{"formula": "Cd2Zn2Se2TeS", "sg": "P3m1", "case": "neutral Zn vacancy (next to 3 S and 1 Se), 32-atom cell, from the pure elements", "xc": "DFT (PBEsol)", "formation energy [eV]": 2.93}